First-principles data

Crystal, Case, Method, Remark, Shortest pseudocubic lattice parameter [Å], Intermediate axis length of the pseudocubic unit cell [Å], Long-axis lattice parameter of the pseudocubic cell [Å]
Pca2₁ ZrO2 with an uncompensated oxygen-vacancy concentration of 3.12% of the O sublattice, "epitaxially constrained to the polar phase's 0% biaxially strained (001) plane, in its own most stable orientation, Zr32O62 cell", DFT (PBEsol), not checked against measurements, 5.051, 5.052, 5.254
"vacancy-compensated Gd-doped Pca2₁ HfO2, Gd on 6.25% of cation sites and vacancies on 1.56% of O sites", "Hf30Gd2O63 SQS supercell, one configuration, matched to the polar phase's (111) plane at +3% biaxial strain, own lowest-energy orientation", DFT-LDA, not checked against measurements, 5.063, 5.075, 5.257
antipolar o-ZrO2 (Pbca) with 3.12% of cation sites occupied by Si and 3.12% by Ti, "fully relaxed Zr30SiTiO64 supercell, one special quasi-random structure", DFT-LDA, not checked against measurements, 4.966, 5.019, 5.183
antipolar o-ZrO2 (Pbca) with 9.38% of cation sites occupied by Ga and 9.38% by V, "fully relaxed Zr26Ga3V3O64 supercell, one special quasi-random structure", DFT-LDA, not checked against measurements, 4.947, 5.012, 5.167
"Y-P co-doped m-HfO2 (P21/c), 6.25 cat% Y and 6.25 cat% P", "fully relaxed Hf28Y2P2O64 supercell, one special quasi-random structure", r2SCAN meta-GGA, not checked against measurements, 5.158, 5.166, 5.368
P42/nmc-phase HfO2 whose cation sites are 6.25% La and whose anion sites are 3.12% H, "fully relaxed Hf30La2O62H2 supercell, one special quasi-random structure", DFT-LDA, "not checked against measurements; the tetragonal cell is distorted, and is tetragonal only on average", 5.039, 5.066, 5.107
antipolar orthorhombic (Pbca) ZrO2 with Ce on 12.5% of the cation sites, "clamped to the polar phase's (001) plane at 0% biaxial strain, in its own lowest orientation, one quasi-random Zr28Ce4O64 cell", r2SCAN+rVV10, not checked against measurements, 5.093, 5.112, 5.307
polar orthorhombic (Pca21) ZrO2 with Lu on 6.25% of the cation sites and compensating vacancies on 1.56% of the O sites, "clamped to the polar phase's (111) plane at -2% biaxial strain, in its own lowest orientation, one quasi-random Zr30Lu2O63 cell", r2SCAN+rVV10, not checked against measurements, 5.045, 5.075, 5.226
Hf0.5Zr0.5O2 in the tetragonal P42/nmc phase with 12.5% titanium substitution on the cation sublattice, "Hf14Zr14Ti4O64 SQS supercell, one configuration, matched to the polar phase's (001) plane at -2% biaxial strain, own lowest-energy orientation", DFT (PBEsol), "not checked against measurements; the tetragonal cell is distorted, and is tetragonal only on average", 4.892, 5.121, 5.251
polar orthorhombic (Pca21) ZrO2, "clamped to the polar phase's (101) plane at -1% biaxial strain, in its own lowest orientation", DFT-LDA, not checked against measurements, 4.966, 5.026, 5.213
polar orthorhombic (Pca21) HfO2 with Sc on 12.5% of the cation sites and compensating vacancies on 3.12% of the O sites, "clamped to the polar phase's (001) plane at -2% biaxial strain, in its own lowest orientation, one quasi-random Hf28Sc4O62 cell", r2SCAN meta-GGA, not checked against measurements, 4.940, 5.116, 5.248
non-polar orthorhombic (Pbcn) HfO2 with Ba on 3.12% of the cation sites and Nb on 6.25% of the cation sites, "stress-free, one quasi-random Hf29Nb2BaO64 cell", r2SCAN meta-GGA, not checked against measurements, 4.920, 5.227, 5.743
polar orthorhombic Hf0.5Zr0.5O2 (space group Pca2_1) with 6.25% of the cations replaced by Y and 6.25% by Ta, "Hf14Zr14Y2Ta2O64 SQS supercell, one configuration, matched to the polar phase's (001) plane at -2% biaxial strain, own lowest-energy orientation", DFT-LDA, not checked against measurements, 4.907, 5.098, 5.221
"cation-anion co-doped m-ZrO2 (P21/c), V on 6.25% of cation sites, N on 3.12% of anion sites", "fully relaxed Zr30V2O62N2 supercell, one special quasi-random structure", HSE06 hybrid DFT, not checked against measurements, 5.147, 5.165, 5.323
antipolar Pbca phase of ZrO2 with La substituted on 12.5% of the cation sites and 3.12% of the O sites vacant for charge compensation, "Zr28La4O62 SQS supercell, one configuration, matched to the polar phase's (001) plane at +2% biaxial strain, own lowest-energy orientation", r2SCAN meta-GGA, not checked against measurements, 5.080, 5.253, 5.401